{"formula": "amorphous InGaZnO4 of low density (5.24 g/cm³)", "case": "O atom (bonded to 2 In and 2 Zn; 3.43 Å from the defect) at interstitial H (charge -1; as a hydroxyl; nearest metals Zn at 2.7 Å, In at 2.8 Å, Ga at 2.8 Å, In at 3.0 Å and Zn at 3.1 Å)", "xc": "r2SCAN", "remark": "not checked against measurements; a learned potential made the glass; metals trap two of the electrons, and in HSE06 such forms are almost never as stable as charge +1; includes a lasting rearrangement of the glass; without the cell's charged background, about 0.2 eV higher per unit of positive charge; with the core hole its sign may differ", "initial-state chemical shift of the O 1s binding energy from its mean in the defect-free film [eV]": -0.04, "ΔEB(O 1s, initial state) with respect to the same site in the defect-free cell [eV]": -0.41}
{"formula": "methylated amorphous SiO2 with 2.8 × 10¹⁴ Si-CH3/cm² and 1.4 × 10¹⁴ OH/cm² (SiOCH model)", "case": "WCl5 adsorbed, lateral cell area: 1.45 nm²", "xc": "transition-state theory on optB88-vdW//r2SCAN+rVV10", "remark": "not checked against measurements; one patch of a glass that a learned potential made; the slab may have a lower form", "Arrhenius Ea for molecular desorption at 250 °C [eV]": 0.85, "lg(k_des/s⁻¹), molecular desorption, T = 150 °C": 7.5, "lg(k_des/s⁻¹), molecular desorption, T = 250 °C": 9.4, "lg(k_des/s⁻¹), molecular desorption, T = 350 °C": 10.7, "lg(k_des/s⁻¹), molecular desorption, T = 450 °C": 11.7}